Calculated properties

Q: What does r2SCAN shifted to the HSE06 gap give for orthorhombic Cs₂In₂As₂O₇ in Imm2?
A: The photon energy at which the direct absorption coefficient reaches 1 μm⁻¹ is 4.16 eV, the calculated absorption onset energy minus bandgap is 0.13 eV, the photon energy at which the direct absorption coefficient reaches 10 μm⁻¹ is 4.56 eV, the direct contribution to the absorption coefficient at 589 nm is 0.00 per μm and the photovoltaic efficiency limit of a 0.5 μm film from direct optical transitions is 0.0 %.

Task: estimate the DFT-r2SCAN result for monoclinic Y₂IrCu₂ in C2/m.
Answer: average Bader volume of Y 16.2 Å³, average Bader volume of Ir 26.4 Å³ and average Bader volume of Cu 20.0 Å³

Q: What does r2SCAN+rVV10 give for BaIn2Te2Se2 in Cccm?
A: The energy above the convex hull is 17 meV/atom, the atomization energy per atom is 3.65 eV atom⁻¹, the mass density is 5.33 g/cc and the heat of formation with spin-orbit effects included is -1.086 eV atom⁻¹.

Q: What does DFT-r2SCAN give for tetragonal Sr₂Au₄GaSn₃ in P4̄m2?
A: The E_f is -0.59 eV atom⁻¹.

Q: What does DFT-r2SCAN give for monoclinic PrTaO₄ (praseodymium orthotantalate) in P2₁/c?
A: The bulk modulus of elasticity is 146 GPa.

Q: What does DFT-r2SCAN give for trigonal Pd₂Pt₄Cu₃ in P3m1?
A: The Pd 4d partial density of states at the Fermi level per eV per Pd atom is 1.15, the Pt 5d partial density of states at the Fermi level per eV per Pt atom is 0.86 and the Cu 3d partial density of states at the Fermi level per eV per Cu atom is 0.32.

Q: What does DFT-r2SCAN give for orthorhombic Ba₂NiRh₂ in Immm?
A: The ω_p is 3.48 eV, the Fermi velocity v_F (rms) is 4.41 ×10⁵ m/s, the ρ·λ is 19.5 ×10⁻¹⁶ Ω m², the lowest free-carrier plasma energy is 1.38 eV, the largest principal plasma frequency is 4.96 eV and the best-axis ρλ is 10.3 ×10⁻¹⁶ Ω m².

Q: What does r2SCAN+rVV10 give for monoclinic C₁₇H₁₇N₃Zn in C2/c?
A: The minimum H–C interatomic distance is 1.08 angstrom, the minimum N–C interatomic distance is 1.33 angstrom and the minimum Zn–C interatomic distance is 2.02 angstrom.

Task: estimate the DFT-r2SCAN result for tetragonal ScIr₂In in P4/mmm (remark: metallic, and in good metals electrons carry most of the heat).
Answer: κ_el at 300 K from the Wiedemann–Franz relation 71 W/m-K, Pugh's ratio B/G 2.59, longitudinal wave speed c_L 4.60 km s⁻¹, shear-wave speed c_s 2.32 km s⁻¹, Debye velocity 2.61 km s⁻¹, Debye temperature (Θ_D) 305 K and κ_min 0.79 W/m-K

Q: What does DFT-r2SCAN give for rhombohedral Ca₂Pd₁₅Ag₂ in R3̄m?
A: The width of the photon-energy range with hyperbolic dispersion is 0.00 eV and the interband ε_2 averaged over 800–2500 nm is 45.

Q: What does DFT-r2SCAN give for tetragonal Mg₅Ga₂Bi in I4/mcm?
A: The imaginary part of the interband dielectric function at 0.5 eV is 69, the imaginary part of the interband dielectric function at 0.75 eV is 47, the imaginary part of the interband dielectric function at 1 eV is 31, the imaginary part of the interband dielectric function at 1.25 eV is 32, the imaginary part of the interband dielectric function at 1.5 eV is 32 and the imaginary part of the interband dielectric function at 2 eV is 29.

Task: estimate the r2SCAN+U result for Rb2CuCr4O14·2H2O in P-1.
Answer: θ_CW -0.38 K

Task: estimate the DFT-r2SCAN result for orthorhombic La₃AcO₄Cl₄ in Pmm2.
Answer: E_f -3.51 eV atom⁻¹

Q: What does r2SCAN+rVV10 give for monoclinic Ba₂AgP₂ in C2/m?
A: The mean Bader effective charge Q_B of Ba is 1.29 e, the mean Bader effective charge Q_B of Ag is -0.17 e and the mean Bader effective charge Q_B of P is -1.21 e.

Q: What does DFT-r2SCAN give for orthorhombic ordered Sr₀.₂₅Ca₀.₇₅Si in Pmm2?
A: The imaginary part of the interband dielectric function at 3 eV is 11 and the imaginary part of the interband dielectric function at 5 eV is 6.9.

Q: What does DFT-r2SCAN give for tetragonal Mg₄Au₅Ge in P4/mmm?
A: The minimum Mg–Au interatomic distance is 2.81 angstrom and the minimum Au–Ge interatomic distance is 2.86 angstrom.

Q: What does DFT-r2SCAN give for tetragonal YPd₅Sn in P4/mmm?
A: The electric field gradient V_zz at Y is -1.19 ×10²¹ V/m², the η of the EFG at Y is 0.00, the electric field gradient V_zz at Sn is -3.50 ×10²¹ V/m² and the η of the EFG at Sn is 0.00.

Task: estimate the r2SCAN+U result for trigonal LiMnFeF₆ in P321.
Answer: average spin moment m_s per Mn site including the moments it induces 5 μB

Q: What does DFT-r2SCAN give for Mg2AgZn in P4/mmm?
A: The cell volume per atom is 17.7 Å³/atom.

Q: What does DFT-r2SCAN give for cubic ZnF₂ (zinc fluoride) in Pa3̄?
A: The E_f is -2.56 eV atom⁻¹.
Measurements on ZnF2 (P42/mnm) find a formation enthalpy of -764.4 kJ/mol, or -2.641 eV/atom (298 K, fluorine bomb calorimetry).

Task: estimate the r2SCAN with spin–orbit coupling result for Fr2KYF6 in Fm-3m.
Answer: SOC-induced valence-band spin splitting 0.00 meV, valence-band spin-splitting coefficient α 0.00 eV Å, CB spin splitting 0.00 meV and spin-splitting parameter α of the conduction band 0.00 eV Å

Q: What does DFT-r2SCAN give for tetragonal HfTi₂Al₂ in P4/mbm?
A: The logarithmic derivative of the magnetic moment with respect to volume is 2.40 and the bulk modulus of elasticity is 113 GPa.

Task: estimate the r2SCAN+rVV10 result for triclinic RbSbH₂Cl₈ in P1̄.
Answer: effective mass of electrons 4.50 m_e

Task: estimate the r2SCAN+rVV10 result for monoclinic BiInS₂ in P2₁/m.
Answer: In 5p orbital occupancy per atom 1.6, S 3p orbital occupancy per atom 4.7 and centre of gravity of the occupied S 3p states with respect to the Fermi energy -3.33 eV